Calculated properties

r2SCAN+rVV10 predicts that α-cristobalite SiO2(101) with 4.9 single silanols per nm², after replacing 3.7 OH per nm² by F (1.63 nm² cell) has a ΔV_vac relative to the unmodified surface, referenced to the bulk-like potential in the slab interior of 0.68 eV.